First-principles data

compound & symmetry & system & method & remark & result \\
\hline
hydroxylated α-cristobalite SiO$_{2}$(101) (single silanols, 4.9 OH/nm²) & - & band of the skeletal bend at N bonded to two C and Mo (mixed with the skeletal bend at Mo bonded to three N and O; one mode per cell) at the reacting site after the step O-H* + Mo(NtBu)2(NMe2)2 → O-Mo(NtBu)2(NMe2)* + HNMe2, 1.6 nm² cell & r2SCAN+rVV10 & such values missed their lab check in r2SCAN+rVV10; the product may have lower forms & wave number (harmonic) 334 cm⁻¹; harmonic wavenumber with deuterium substituted for hydrogen 291 cm⁻¹ \\
NH$_{2}$/H-terminated Si(100)-(2×1) (one of each per dimer, all NH$_{2}$ on the same side of the dimer row) & - & band of the bend of NH bonded to Mo and Si (the higher in wavenumber of 2 such; one mode per cell) at the reacting site after the step N-H* + MoO2Cl2 → N-MoO2Cl* + HCl, 1.2 nm² cell & r2SCAN+rVV10 & the product may have lower forms & wave number (harmonic) 1160 cm⁻¹ \\
baddeleyite-type hafnium dioxide & - & carbon-on-oxygen substitution (C$_{\mathrm{O}}$), charge +4, at a 3-fold site of O, C1 symmetry, local vibrational mode: the 3rd highest of 3 & r2SCAN & its lab check passed, but had no case like this; may lie within the host's longitudinal optical band & wave number within the harmonic approximation 858 cm⁻¹; ω$_{harm}$ (¹²C → ¹³C at the defect's C) 854 cm⁻¹ \\
(0001) face of beta-Si$_{3}$N$_{4}$ carrying 6.0 NH$_{2}$ sites and 6.0 NH sites per nm² & - & band of the torsion of CH3 bonded to N (mixed with the torsion of CH3 bonded to C; 2 modes per cell) at the reacting site after the step N-H* + Hf(NEtMe)4 → N-Hf(NEtMe)3* + HNEtMe, 1.5 nm² cell & rev-vdW-DF2 & such values missed their lab check in r2SCAN+rVV10; the product may have lower forms; less sure, as it couples to atoms that were held & intensity-weighted mean harmonic frequency 311 cm⁻¹ \\
Ge(100)-(2×1), with one H on each dimer atom & - & band of the bend of GeH bonded to three Ge (2 modes per cell) at the reacting site before the step Ge-H* + SiMe3(NMe2) → Ge-SiMe3* + HNMe2, 1.3 nm² cell & rev-vdW-DF2 & - & intensity-weighted mean harmonic frequency 516 cm⁻¹ \\
monoclinic InGaZnO$_{4}$ (indium gallium zinc oxide) & P2/m & magnesium-oxygen pair (Mg$_{\mathrm{Zn}}$–O$_{\mathrm{i}}$), Ga and Zn ordered in rows, charge +2, C1 symmetry, local vibrational mode: the only one & r2SCAN & its lab check passed, but had no case like this & wave number within the harmonic approximation 868 cm⁻¹; harmonic vibrational frequency with ¹⁸O substituted for ¹⁶O at the defect O atom 840 cm⁻¹; harmonic vibrational frequency with one ¹⁶O atom 1.45 Å from the defect's O replaced by ¹⁸O 855 cm⁻¹ \\